Formula & Symmetry & Case & Functional & Remark & VBM depth below vacuum [eV] & observed \\
\hline
Sr2TaN3 & Cmcm & (101) surface & r2SCAN meta-GGA & - & 2.5 & - \\
(0001) BaZrTeO6 surface & P312 & - & r2SCAN meta-GGA & - & 4.8 & - \\
(100) Sb2SiO5 surface & P21/c & - & r2SCAN meta-GGA & - & 5.5 & - \\
LaAuI2 & C2/m & (100) surface & r²SCAN+rVV10 & - & 5.7 & - \\
(001) GaTaO4 surface & Pbcn & - & r2SCAN meta-GGA & - & 8.1 & - \\
(100) GaAs surface & P42/mnm & - & r2SCAN meta-GGA & - & 5.3 & GaAs (F-43m): ionisation energy 5.23 eV ((100) face, c(4x4) reconstructed surface, UPS) \\
(0001) Bi3SbTe6 surface & R-3m & - & r²SCAN+rVV10 & - & 5.5 & - \\
(010) LaDy5Al6O18 surface & Pmc21 & - & r2SCAN meta-GGA & 4f levels left out & 6.4 & - \\
(010) ZnBe2O3 surface & Cmc21 & - & r2SCAN meta-GGA & - & 6.8 & - \\
Gd2Pd2O7 & P21 & (001) surface & r2SCAN meta-GGA & - & 5.6 & - \\
Mg2CdAs2 & P63mc & (10-10) surface & r2SCAN meta-GGA & - & 4.5 & - \\
(112) Gd2MgGeO6 surface & P21/c & - & r2SCAN meta-GGA & - & 6.3 & - \\
(12-32) BaCu6HgIn6O14 surface & R-3 & - & r2SCAN meta-GGA & - & 4.7 & - \\
(10-10) wurtzite LiBr surface & - & - & r²SCAN+rVV10 & - & 7.4 & - \\
(001) Cd14TiTe16 surface & P-421m & - & r²SCAN+rVV10 & - & 5.8 & - \\
(101) Ba2SrSiO5 surface & I4/mcm & - & r2SCAN meta-GGA & - & 4.2 & - \\
(102) Mg2SnSiN4 surface & I-42m & - & r2SCAN meta-GGA & - & 5.1 & - \\
(10-2) CuAl3PN5 surface & P21 & - & r²SCAN+rVV10 & - & 4.4 & - \\
(11-20) Na2CrO4 surface & R-3 & spin polarization neglected & r²SCAN+U & - & 6.9 & - \\
Li2AgIn4Rh5F30 & P-3 & (0001) surface & r2SCAN meta-GGA & - & 5.6 & - \\
SrCa(CO3)2 & Pmc21 & (010) surface & r2SCAN meta-GGA & - & 5.9 & - \\
(010) Sn2Nb2O7 surface & Pc & - & r2SCAN meta-GGA & - & 6.0 & - \\
CaLa2ZrO6 & Ibca & (111) surface & r2SCAN meta-GGA & - & 5.0 & - \\
(101) Cs2PdI2Cl4 surface & I4/mmm & - & r2SCAN meta-GGA & - & 6.1 & - \\